Formula; Space group; Theory; Orientationally averaged ρλ figure of merit [10⁻¹⁶ Ω m²]; in-plane ρ0 × λ (⊥ c) [10⁻¹⁶ Ω m²]; (ρλ)_c [10⁻¹⁶ Ω m²]; Hill-averaged Poisson ratio; Polycrystalline longitudinal sound velocity [km/s]; Speed of sound (shear waves, polycrystal) [km/s]
ZrAuAg₂; No. 139; GGA-PBEsol; 12.80; 10.96; 19.26; 0.362; 4.124; 1.917